First-principles data

According to PBE0-D3(BJ)/SMD//B3LYP-D4, the aqueous cleavage of the Si-O bond of SiH-O at a corner of the cage Si4O6, whose other corners bear H (a cluster model of hydrogen silsesquioxane) by water (microsolvated by 3 additional waters, in pure water, associative channel) (remark: this method missed its lab check; no saddle was found, so a constrained structure stands in for it) has a free energy of the Si–O bond-forming transition state TS1 relative to the isolated reactants at 25 °C of 29.9 kJ/mol.

According to r2SCAN-D4/SMD//B3LYP-D4, Si-O bond breaking by F⁻(aq) in SiO₂ modeled as a SiF₃-OSi(OH)₂F cluster (explicit solvation by 3 further H2O, 1 mol dm⁻³ etchant, by an associative mechanism) (remark: this method missed its lab check; no saddle was found, so a constrained structure stands in for it; in ωB97M-V/SMD it lies below a neighboring minimum, so is no barrier from that side) has a free energy of the Si–F bond-forming transition state TS1 relative to the isolated reactants at 25 °C of -5.7 kJ/mol.

At the PBE0-D3(BJ)/SMD//B3LYP-D4 level, Ge–O bond scission in Ge(OH)₃-OGe(OH)₃, a molecular model of GeO₂, via acidic hydrolysis with H₃O⁺ in water (explicit solvation by 3 further H2O, 1 mol dm⁻³ etchant, by an associative mechanism) (remark: this method missed its lab check; in ωB97M-V/SMD it lies below a neighboring minimum, so is no barrier from that side; probably too high, as the hydronium must stay beside the bond) shows a free energy of the Ge–O bond-forming transition state TS1 relative to the isolated reactants at 25 °C of 34.0 kJ/mol and a G_rel of the 2nd TS (H transfer, 25 °C, reference: reactants at infinite separation) of 45.8 kJ/mol.

At the PBE0-D3(BJ)/SMD//B3LYP-D4 level, the aqueous cleavage of the Si-N bond of SiF3-NH2 (a cluster model of silicon nitride) by F⁻ (3 further explicit waters, etchant at 1 mol/L, associative path) (remark: this method missed its lab check; no saddle was found, so a constrained structure stands in for it; in ωB97M-V/SMD it lies below a neighboring minimum, so is no barrier from that side) shows a free energy of the Si–F bond-forming transition state TS1 relative to the isolated reactants at 25 °C of 29.8 kJ/mol.

According to PBE0-D3(BJ)/SMD//B3LYP-D4, Si–O bond scission in aqueous SiF₃-OSi(OH)₃, a molecular model of SiO₂, by H2O with the aid of H₃PO₄ (explicit solvation by 3 further H2O, 1 mol dm⁻³ etchant, by an associative mechanism) (remark: this method missed its lab check; no saddle was found, so a constrained structure stands in for it) has a free energy of the Si–O bond-forming transition state TS1 relative to the isolated reactants at 25 °C of 17.2 kJ/mol.

At the LC-ωPBE-D3(BJ)/SMD//B3LYP-D4 level, the aqueous cleavage of the Si-Cl bond of Si(SiH3)3-Cl (a cluster model of silicon after a halogen's etch) by HO2⁻ (keeping its O-O bond) (explicit solvation by 3 further H2O, 1 mol dm⁻³ etchant, by an associative mechanism) (remark: this method missed its lab check; no saddle was found, so a constrained structure stands in for it; in ωB97M-V/SMD it lies below a neighboring minimum, so is no barrier from that side) shows a free energy of the Si–O bond-forming transition state TS1 relative to the isolated reactants at 25 °C of 25.9 kJ/mol.

At the LC-ωPBE-D3(BJ)/SMD//B3LYP-D4 level, the aqueous cleavage of the Ge-H bond of GeH(GeH3)2-H (a cluster model of germanium) by OH⁻ (4 further explicit waters, etchant at 1 mol/L, direct path with no adduct) (remark: this method missed its lab check; no saddle was found, so a constrained structure stands in for it) shows a free energy ΔG at 25 °C of the first activated complex, in which Ge-O forms as Ge-H breaks, taking the separated reactants as zero of 123.8 kJ/mol.

According to r2SCAN-D4/SMD//B3LYP-D4, Si-Ge bond rupture by the OH⁻ anion in aqueous media for the native-oxide-capped SiGe cluster model Si(OSiH₃)(GeH₃)₂-GeH₃ (explicit solvation by 3 further H2O, 1 mol dm⁻³ etchant, by an associative mechanism) (remark: this method missed its lab check; in ωB97M-V/SMD it lies below a neighboring minimum, so is no barrier from that side) has a relative Gibbs energy of TS1 (Si-O bond forming and H transfer, 25 °C, separated reactants taken as zero) of 31.0 kJ/mol.